orthorhombic ordered InAs0.8Sb0.2 in Imm2, (100)-oriented surface, 4.4 Å thick by HISS+SOC => calculated energy band gap 2.2 eV
tetragonal Co1 Cr1 Rh2 in I4/mmm, (100)-oriented surface, 7.4 Å thick by HSE06 => work function Φ 4.5 eV
orthorhombic Eu1 In1 Zn1 in Imm2 by r2SCAN => volume per atom 25 Å³/atom
orthorhombic Al2 Au1 Ti3 in Cmmm, (010)-oriented surface, 5.9 Å thick by HSE06 (remark: doubtful: it includes the strain energy of another functional's geometry) => surface energy 2.0 J/m^2
rhombohedral Ba2 La1 Nb1 O6 in R-3, point defect Mo_Nb, on 1 of 4 sublattice sites by PBEsol => substitutional energy 3.1 eV
monoclinic Al2 In4 N1 P5 in Pm, point defect Si_P (site 4 of 5), on 1 of 10 sublattice sites by r2SCAN => lattice parameter a 6.845 Å, b lattice parameter 3.952 Å, unit-cell parameter c 9.838 Å, average nearest-neighbor distance at the 4-coordinate dopant site 2.511 Å, lattice volume change on a per-atom basis 0.576 %
tetragonal Al1 F1 H5 Lu1 in I4mm by PBEsol => hole conductivity effective mass (directional harmonic mean) 0.649 m₀, maximum phonon frequency at Γ (simulation cell) 1969 cm^-1
Au1 Bi1 Pd2, slab model of the (110) surface, ~9 Å thick by LDA => work function Φ 4.8 eV
Sr5Ge2Sb in Fmmm, neutral Sr vacancy (9-fold site), 32-atom cell by rev-vdW-DF2 => near-Fermi-level density of states (DOS, window half-width ≈ 0.4 eV) 0.412 states/eV per atom
orthorhombic zinc silicon nitride in Pna21, point defect Sb_Si, on 1 of 8 sublattice sites by r2SCAN => substitutional energy 6.6 eV
tetragonal Cu1 Hf1 Sn1 in I4/mmm, point defect Sb_Sn, on 1 of 10 sublattice sites by r2SCAN+rVV10 => substitutional energy -0.3 eV
orthorhombic La2 Mg1 Pt3 Sn4 in C222, point defect Zn_Sn (site 3 of 3), on 1 of 12 sublattice sites by r2SCAN => lattice parameter a 6.398 Å, b lattice parameter 6.391 Å, unit-cell parameter c 11.25 Å, average nearest-neighbor distance at the 5-coordinate dopant site 2.593 Å, lattice volume change on a per-atom basis -0.944 %
triclinic Ag2 Au4 Pd5 in P-1, point defect Cu_Ag, on 1 of 6 sublattice sites by HSE06 (remark: doubtful: it includes the strain energy of another functional's geometry) => substitutional energy 0.0 eV
CsKO8BrCl in R3m by WC (remark: doubtful: it includes the strain energy of another functional's geometry) => mixing enthalpy with respect to R-3m CsKO8Cl2 and R-3m CsKO8Br2 1.226 meV per atom
orthorhombic Cu6 Pd5 Pt1 in Cmmm by PBEsol => near-Fermi-level density of states (DOS, window half-width ≈ 0.4 eV) 1.123 states/eV per atom, G_VRH 51.53 GPa, isotropic Young's modulus in the Voigt–Reuss–Hill (VRH) scheme 141.9 GPa, VRH Poisson's ratio 0.377, isotropic aggregate V_P 4.702 km s⁻¹, S-wave velocity of the polycrystalline material 2.092 km s⁻¹
triclinic Co1 Ru3 Si4 Zr4 in P-1 by PBEsol (remark: doubtful: it relaxed to a cell whose proportions differ from the given one's by over 8%) => bulk modulus B_0 194 GPa